Calculated properties

| Crystal | System | Functional | Remark | Result |
|---|---|---|---|---|
| bare Cu(111) | tricarbonyl(1,3-cyclohexadiene)ruthenium adsorbed on a full inhibitor layer of aniline (bound by aniline → C6H6N* + ½ H2; 5.4 per nm²), 1.48 nm² cell, gas at 10 Pa | transition-state theory on rev-vdW-DF2//r²SCAN+rVV10 | not checked against measurements; with estimated vibrations | log10 of the equilibrium fractional coverage by the intact molecule, ignoring reactions (250 °C) -11.1 |
| hydroxylated α-cristobalite SiO$_2$(101) (4.9 single silanols/nm²) | reaction O-[C3H9Si]* + HfCl4 → O-HfCl3* + [C3H9Si]Cl at a full inhibitor layer of (dimethylamino)trimethylsilane (bound by SiMe3(NMe2) + H* → SiC3H9* + C2H7N; 2.5 per nm²), less one molecule per cell,, 1.63 nm² cell, gas at 10 Pa | transition-state theory on optB88-vdW//r²SCAN+rVV10 | not checked against measurements; with estimated vibrations | log10 of the net rate per site in s⁻¹, ignoring competing reactions (150 °C) -12.6; log10 of the net rate per site in s⁻¹, ignoring competing reactions (250 °C) -10.0; log10 of the net rate per site in s⁻¹, ignoring competing reactions (350 °C) -8.5 |